Computed values

hexagonal LuYO$_{3}$ [#194] by DFT-r2SCAN → ⟨V$_{Bader}$⟩(Lu) 12.9 Å^3, ⟨V$_{Bader}$⟩(Y) 12.9 Å^3, ⟨V$_{Bader}$⟩(O) 15.8 Å^3
tetragonal ZnGaAl [#107] by DFT-r2SCAN → ⟨V$_{Bader}$⟩(Zn) 15.9 Å^3, ⟨V$_{Bader}$⟩(Ga) 17.9 Å^3, ⟨V$_{Bader}$⟩(Al) 13.7 Å^3